Calculated properties

Within r²SCAN, an O atom (bonded to 1 In and 2 Ga at 1.85 to 2.10 Å) in amorphous phase of InGaZnO4 (3 K/ps quench) (non-defective cell, melt-quench realization 5) (remark: such values missed their lab check; a learned potential made the glass) is found to have a ¹⁷O QCC (C_Q) of 3.13 MHz and an asymmetry parameter η of the electric field gradient tensor of 0.36.